DFT results

Calculations on ZnS2O7 [P21] with r2SCAN yield a magnetic moment of 0.00 μB per atom. Calculations on Ca2As [Pnma, no. 62] with PBE yield a magnetic moment of 0.32 μB per atom. Calculations on CeHg2F8 [I-42m, no. 121] with r²SCAN+rVV10 yield a magnetic moment of 0.00 μB per atom. With PBEsol, we obtain for LuPaIr2 [P21/c, no. 14] a magnetic moment of 0.00 μB per atom. With r2SCAN, we obtain for BSe [R-3m, no. 166] a magnetic moment of 0.00 μB per atom. With r2SCAN, we obtain for PbCuO2 [Imma, no. 74] a magnetic moment of 0.00 μB per atom. With r²SCAN+U+rVV10, we obtain for TiHCl2 [C2/c, no. 15] a magnetic moment of 0.00 μB per atom. With r2SCAN, we obtain for LaIr3In4 [P4/mmm] a magnetic moment of 0.00 μB per atom. Calculations on IrTe2I [Iba2, no. 45] with r²SCAN+rVV10 yield a magnetic moment of 0.00 μB per atom. Calculations on TlAuS2 [P4/mbm, no. 127] with r²SCAN+rVV10 yield a magnetic moment of 0.00 μB per atom. With r²SCAN+rVV10, we obtain for Ni2PdBr6 [C2/m, no. 12] a magnetic moment of 0.00 μB per atom. Calculations on P2S2 [P21/m, no. 11] with r²SCAN+D4 yield a magnetic moment of 0.00 μB per atom. Calculations on Cs2YbZnF6 [Fm-3m] with r²SCAN+rVV10 yield a magnetic moment of 0.00 μB per atom. Calculations on SrIn4 [R-3m, no. 166] with r2SCAN yield a magnetic moment of 0.00 μB per atom. With r²SCAN+U, we obtain for Fe3MoO6 [R3] a magnetic moment of 0.20 μB per atom. Calculations on HfIBr [Pnma, no. 62] with r²SCAN+rVV10 yield a magnetic moment of 0.00 μB per atom.